DFT results

Ga4Te3SSe2 [Cm] was studied in revTPSS (remark: doubtful: it includes the strain energy of another functional's geometry), where its enthalpy of mixing ΔH_mix from the I41md end members Ga2S2Se and Ga2Te2Se equals 6.678 meV per atom.